DFT results

Within HSE06, CoBO3 (R-3c) is found to have an atomic volume of 8 A^3/atom.

Within r2SCAN, the VNbPbBaO6 (210) surface (F-43m, No. 216) is found to have a surface energy σ of 1.1 J/m^2.

MgLaSiN3 (Cc, No. 9) was studied in HSE06, where its atomic volume equals 13 A^3/atom.

the MoBe3N4 (010) surface (Pmn21, No. 31) was studied in r2SCAN, where its surface energy σ equals 1.0 J/m^2.

Within r2SCAN, NaCs2S (P63/mmc, No. 194) (spin-orbit: if heavy) is found to have a r2SCAN square-wire resistivity ρ (w = 8 nm, T = 300 K, any SOC correction included) of 37.6 μΩ·cm.

Within r2SCAN, AlIn2Li2Ge2As (Cc, No. 9) is found to have an atomic volume of 22 A^3/atom.

Within r2SCAN, MnPd9 (P4/m) is found to have a density of 11.25 g/cm³, an E_hull (compound itself excluded from the hull) of 7 meV/atom, a cohesive energy E_c of 4.17 eV/atom and a density of states at the Fermi level of 0.99 per eV per atom.

Within strained cells' levels (r2SCAN, without spin-orbit coupling), LuAgMgTe3 (P63mc) (temperature: 600, bands: hse06, carriers: electrons, doping: 19) is found to have a conduction-band deformation potential of 0.8 eV.

Within r2SCAN+rVV10, CuNOF4 (P-1, No. 2) is found to have a calculated energy gap of 1.3 eV.

Within r2SCAN, NbTi2 (P-3m1, No. 164) is found to have a formation enthalpy of 0.1 eV/atom.

Within r2SCAN, Fe2GeS4 (P-42m, No. 111) is found to have a formation enthalpy of -0.5 eV/atom.

YSbTe4 (P4mm) was studied in r2SCAN, where its a-axis plasma frequency equals 6.22 eV, its b-axis plasma energy ħω_p equals 6.22 eV, its c-axis plasma frequency equals 0.14 eV and its r2SCAN plasma frequency spread Δω_p (max − min) equals 6.08 eV.

Within r2SCAN, MgRu2Ir3 (P-6m2) is found to have a calculated energy gap of 0.0 eV.

Within r2SCAN+U, TiPbRb4O6 (Amm2, No. 38) is found to have a formation enthalpy of -2.0 eV/atom.

Within r2SCAN, the KTeO3 (111) surface (Fm-3m, No. 225) is found to have a surface energy σ of 0.4 J/m^2.

Nb2MgO4 (Pnnm, No. 58) (gap: G0W0, wavelength: 1550, thickness: 500) was studied in r2SCAN with independent particles and G0W0's gap, where absorption reaches 1 per μm (remark: by direct transitions alone, 0.10 eV above the indirect gap), where its threshold energy hν for an absorption coefficient of 1 per micron equals 2.33 eV.